ferroelectric orthorhombic hafnium oxide, (O_i + Ti_Hf) complex
functional: r2SCAN
remark: Ti_Hf–O_i(-6) may not be converged
metastable (5-/6-) level relative to the valence band maximum: 5.00 eV

(10-11) Cu3MgFe2O8 surface in R-3m, half a layer of Cu termination above Fe
functional: r2SCAN
atom-projected moment m of the Cu atoms closest to the surface: 0.40 μB
atom-projected moment m of the Fe atoms closest to the surface: 3.25 μB

SrAl2Sb2O7 in R32, interstitial H
functional: HSE06
remark: further charges may be stable
(+/-) level relative to the valence band maximum: 3.27 eV
(+/-) level's depth below the conduction band minimum: 1.11 eV

(10-11) gadolinium scandate surface in P6_3/mmc, half a layer of Gd termination above 2 O
functional: r2SCAN
surface LUMO depth below the bulk conduction band minimum: 0.34 eV
direction-averaged surface stress (tensile positive): 0.7 N/m

rhombohedral lanthanum aluminate in R-3c, (V_La + Si_Al) complex
functional: PBE0
binding energy of the complex ((Si_Al-V_La)^- formed from Si_Al^+ + V_La^2-, energy released on pairing): 0.25 eV
binding energy of the complex ((Si_Al-V_La)^2- formed from Si_Al^+ + V_La^3-, energy released on pairing): 0.34 eV

yttrium scandate in P6_3cm, V_O, Wyck. 6c, x/a = 0.36, y/b = 0, z/c = 0.44
functional: r2SCAN with HSE06 band edges
remark: further charges may be stable
no. of unpaired electrons for defect charge +2: 0.00
no. of unpaired electrons for defect charge +1: 1
no. of unpaired electrons for defect charge 0: 0.00

SrCaTeSe in R3m, Li_Ca
functional: r2SCAN+rVV10 with HSE06 band edges
remark: further charges may be stable
acceptor ionization energy (0/-): 0.31 eV
(0/-) level's depth below the conduction band minimum: 2.10 eV

(001) Y6MgIn5 surface in Cmmm, half a layer of MgIn2 termination above 3 Y
functional: r2SCAN
out-of-plane displacement of outer magnesium atoms (positive away from the slab centre): 0.03 Å
out-of-plane displacement of outer indium atoms (positive away from the slab centre): -0.19 Å

La3AgSiSe7 in P6_3, Se_Si, at the chemical potential limit most favorable to the defect
functional: r2SCAN with HSE06 band edges
defect formation energy at mid-gap: 1.58 eV

beta-silicon nitride, (P_Si + O_N) complex
functional: r2SCAN
remark: some electrons of O_N–P_Si(-4) may be the host's own; O_N–P_Si(-4) may not be converged
metastable (3-/4-) level relative to the valence band maximum: 4.29 eV

Ga2GeO5 in Cmcm, Ge_Ga, at the chemical potential limit most favorable to the defect
functional: r2SCAN with HSE06 band edges
remark: further charges may be stable
defect formation energy at mid-gap: -0.85 eV

(110) Ta3Zn2N surface in P4_132, 2 Ta termination above 2 Zn
functional: r2SCAN
direction-averaged surface stress (tensile positive): 1.6 N/m

Li5TaO5 in C2/m, Ta vacancy, in the growth that favours it most
functional: r2SCAN with HSE06 band edges
remark: further charges may be stable
defect formation energy at mid-gap: 3.98 eV

RbZn(HSeO3)2Cl in P2/c, V_H, at the chemical potential limit most favorable to the defect
functional: r2SCAN with HSE06 band edges
remark: further charges may be stable
defect formation energy at mid-gap: 0.24 eV

ordered GaAs0.875P0.125 in F-43m, P_Ga, Wyckoff site 16e at 0.13, 0.13, 0.13, growth conditions giving the lowest defect formation energy
functional: r2SCAN with HSE06 band edges
remark: further charges may be stable
formation energy at the VBM for charge state +2: 0.54 eV
formation energy at the VBM for charge state +1: 1.08 eV
formation energy at the VBM for charge state 0: 1.94 eV

(001) Ba3PtS2 surface in Immm, half a layer of BaPt termination above BaS, from the bulk band edges
functional: r2SCAN+rVV10
E_vac − E_CBM: 2.03 eV